Computed values

| formula | symmetry | functional | density [g/cm³] | mean distance to the nearest neighbour [Å] | lattice constant a [Å] | lattice constant c [Å] | mean distance from the Cu site to its 12 nearest neighbours [Å] |
|---|---|---|---|---|---|---|---|
| trigonal Cu<sub>2</sub>Pd | P-3m1 | PBEsol | 10.27 | 2.536 | 2.643 | 6.243 | 2.601 |